With r²SCAN+rVV10, we obtain for a-Te0.5Se0.35Ge0.15 (remark: a learned potential made the glass; its conductivities tend to be high) a Cahill minimum lattice thermal conductivity at 300 K of 0.23 W m⁻¹ K⁻¹, a high-temperature limit of the Cahill-Pohl minimum thermal conductivity of 0.23 W m⁻¹ K⁻¹, a longitudinal acoustic velocity of 2.10 km/s and a transverse sound velocity of 1.12 km/s.
Calculations on a-Al0.52Ti0.35Ta0.13O1.8 with r²SCAN+rVV10 (remark: a learned potential made the glass) yield a Cahill minimum lattice thermal conductivity at 300 K of 1.2 W m⁻¹ K⁻¹, a high-temperature limit of the Cahill-Pohl minimum thermal conductivity of 1.5 W m⁻¹ K⁻¹, a longitudinal acoustic velocity of 6.48 km/s and a transverse sound velocity of 3.58 km/s.
Calculations on amorphous Hf44Ta29Al22Sc5 oxide with r²SCAN+rVV10 (remark: a learned potential made the glass) yield a Cahill minimum lattice thermal conductivity at 300 K of 0.94 W m⁻¹ K⁻¹, a high-temperature limit of the Cahill-Pohl minimum thermal conductivity of 1.0 W m⁻¹ K⁻¹, a longitudinal acoustic velocity of 4.74 km/s and a transverse sound velocity of 2.58 km/s.
With r²SCAN+rVV10, we obtain for amorphous Al53B26Na12Si9 oxide (remark: a learned potential made the glass) a Cahill minimum lattice thermal conductivity at 300 K of 1.2 W m⁻¹ K⁻¹, a high-temperature limit of the Cahill-Pohl minimum thermal conductivity of 1.4 W m⁻¹ K⁻¹, a longitudinal acoustic velocity of 6.21 km/s and a transverse sound velocity of 3.45 km/s.